DFT results

| formula | symmetry | method | CdZnGa4O8–CdZnAl4O8 mixing energy (F-43m endmembers as reference) [meV/atom] |
|---|---|---|---|
| ordered Cd0.5Zn0.5Al0.5Ga1.5O4 | R3m | PBEsol | 3.822 |